monoclinic RbLaPtO3 (C2/m, #12); r2SCAN; mean Bader basin volume V_Bader of Rb 24.6 Å³; mean Bader basin volume V_Bader of La 18.4 Å³; mean Bader basin volume V_Bader of Pt 19.4 Å³; mean Bader basin volume V_Bader of O 13.5 Å³
hexagonal PdPtAg2 (P63/mmc, #194); r2SCAN; ρλ figure of merit along the worst transport axis 18.3 ×10⁻¹⁶ Ω m²
hexagonal Cu3Au3Ga (P63/m, #176); r2SCAN; mean Bader basin volume V_Bader of Cu 11.8 Å³; mean Bader basin volume V_Bader of Au 18.3 Å³; mean Bader basin volume V_Bader of Ga 12.9 Å³
cubic Sc4MgNi (F-43m, #216); r2SCAN; Fermi-level DOS projected onto Sc 3d orbitals (per eV per Sc atom) 0.97; Fermi-level DOS projected onto Ni 3d orbitals (per eV per Ni atom) 0.27
Y2ScPt2In3 (Amm2); r2SCAN; imaginary part of the dielectric constant due to interband transitions at 3 eV 13; imaginary part of the dielectric constant due to interband transitions at 5 eV 7.5
BiMoF6 (R-3); r2SCAN+U shifted to the HSE06 gap; threshold energy for direct absorption of 1 per micrometer 3.86 eV; calculated absorption threshold measured from the band-gap energy 0.33 eV; threshold energy for direct absorption of 10 per micrometer 5.89 eV; direct contribution to the absorption coefficient at 589 nm 0.00 per μm; ideal PCE at 0.5 μm absorber thickness (direct transitions only) 0.2 %
Ca2Rh3Au (R-3m); r2SCAN (remark: metallic, and in good metals electrons carry most of the heat); Pugh's ratio B/G 2.29; longitudinal wave velocity 4.68 km s⁻¹; vt 2.46 km s⁻¹; vm 2.75 km s⁻¹; ΘD 310 K; minimum lattice contribution to the thermal conductivity 0.77 W m⁻¹ K⁻¹
monoclinic Ni4RuPt3 (C2/m, #12); r2SCAN; elastic shear modulus 91.5 GPa; Young's modulus E 242 GPa; Poisson's ratio σ 0.32; crystal density 14.7 g cm⁻³; bulk modulus −V(∂P/∂V) 224 GPa; universal anisotropy index (5G_V/GR + KV/KR − 6) 0.70
hexagonal W3MoTe2Se6 (P-6m2, #187); r2SCAN+rVV10; C11 184 GPa; C12 38.3 GPa; C13 11.2 GPa; C33 47.7 GPa; C44 16.4 GPa
La8Cu7O19 (C2/c); r2SCAN; C46 -1.2 GPa
cubic La4MgCo (F-43m, #216); r2SCAN; unscreened Drude plasma energy 1.34 eV; lowest plasmon excitation energy 10.13 eV; −ε′/ε″ (633 nm) 0.48; solar absorptance at zero transmittance 33 %; daylight transmittance of a 10 nm film 22 %; avg. Im ε_inter for λ from 800 to 2500 nm 60
monoclinic PbSn5Cl12 (C2/m, #12); r2SCAN+rVV10; Pb 6s PDOS per atom integrated over occupied states 2.0; Pb 6s-band center vs. VBM (occupied states) -6.60 eV; Pb 6p PDOS per atom integrated over occupied states 1.2; Sn 5s PDOS per atom integrated over occupied states 2.0; Sn 5s-band center vs. VBM (occupied states) -4.61 eV; Sn 5p PDOS per atom integrated over occupied states 1.3
monoclinic SrCaPb2Cl8 (P2/m, #10); r2SCAN+rVV10; mean net atomic charge of Sr from Bader analysis 1.64 e; mean net atomic charge of Ca from Bader analysis 1.61 e; mean net atomic charge of Pb from Bader analysis 1.36 e; mean net atomic charge of Cl from Bader analysis -0.75 e
monoclinic Rb3Ho2YS6 (C2/m, #12); r2SCAN+rVV10; mean Bader basin volume V_Bader of Rb 26.9 Å³; mean Bader basin volume V_Bader of Ho 15.4 Å³; mean Bader basin volume V_Bader of Y 14.6 Å³; mean Bader basin volume V_Bader of S 32.4 Å³
La2Mn2Si2N (C2/m); r2SCAN; C11 194 GPa; C12 37.6 GPa; C13 37.7 GPa; C22 172 GPa; C23 64.8 GPa; C33 142 GPa
triclinic C8H9CuN5O3S (P-1, #2); r2SCAN+rVV10 shifted to the HSE06 gap; long-wavelength refractive index 1.97; optical permittivity ε_opt 3.90; optical constant n at 589 nm 2.13; birefringence in the long-wavelength limit 0.603; optical anisotropy Δn (589 nm) 0.804; threshold energy for direct absorption of 1 per micrometer 2.65 eV